DFT results

Formula, Case, Functional, Remark, Segregation energy from the same sort of site in bulk CoSi2 (negative if bound) (most stable site) [eV]
Ru substituting for Si at the Σ11 (113)[1-10] symmetric tilt grain boundary in fluorite CoSi2, 1.07 solute atoms per nm², RPBE, not checked against measurements, -1.00